r2SCAN on HSE06 geometries gives a vacancy on the indium sublattice complexed with a tin substitutional on indium in bixbyite indium oxide [Ia-3] (-1 charge state, spin-1/2, at In sites with 6 and 6 O neighbors at average distances of 2.18 and 2.19 Å respectively, near-C1 symmetry) (remark: this charge is never the stable one) a sum of In atomic spin populations of -0.03 electrons, a sum of O atomic spin populations of 1.03 electrons and a sum of Sn atomic spin populations of 0.00 electrons.